Calculated properties

The point defect Pb_Li in rhombohedral TaLiF6 (R-3, #148) (1 of 4 replaced) was studied in SOGGA, where its net spin magnetization integrated over the cell equals 1 μB and its largest on-site spin moment equals 0.249 μB.